Computed values

calcium gallium bismuth phosphide (Ca2GaBiP) (P2_1/m) by r2SCAN+rVV10 => mean Bader basin volume (Ca) 15.4 Å³, mean Bader basin volume (Ga) 24.4 Å³, mean Bader basin volume (Bi) 47.5 Å³, mean Bader basin volume (P) 34.5 Å³
H6 Hf1 Na2 O6 (R-3) by r2SCAN+rVV10 => mean Bader basin volume (Na) 8.1 Å³, mean Bader basin volume (Hf) 10.0 Å³, mean Bader basin volume (O) 16.9 Å³, mean Bader basin volume (H) 2.3 Å³